At the harmonic transition-state theory on optB88-vdW//rev-vdW-DF2 level, the surface dissociation step CH3C(CH)N* + * → CH2C(CH)N* + H* on Co/Si-terminated CoSi2(110) (remark: the same calculation in rev-vdW-DF2 missed its lab check on barriers) shows a base-10 logarithm of the forward reaction rate constant in s⁻¹ at 200 °C of 3.3, a base-10 logarithm of the forward reaction rate constant in s⁻¹ at 300 °C of 4.9, a base-10 logarithm of the forward reaction rate constant in s⁻¹ at 400 °C of 6.0 and a base-10 logarithm of the per-site reverse rate constant in s⁻¹ at 300 °C and unit coverages of 5.8.

At the r²SCAN level, an In atom (bonded to 6 O; 3.34 Å from the defect) at interstitial H (charge -1; as H on metal; nearest metals Zn at 1.6 Å, Zn at 1.8 Å, Zn at 2.9 Å, In at 3.3 Å and Ga at 3.5 Å) in amorphous indium gallium zinc oxide with an atomic ratio of In:Ga:Zn = 1:2:1 (remark: not checked against measurements; a learned potential made the glass; usually not the lowest form at this charge; includes a lasting rearrangement of the glass; without the cell's charged background, about 0.2 eV higher per unit of positive charge; with the core hole its sign may differ) shows an In 1s XPS binding energy shift (initial-state approximation) referenced to the mean of all In sites in the defect-free film of 0.23 eV and a ΔEB(In 1s, initial state) with respect to the same site in the defect-free cell of 0.00 eV.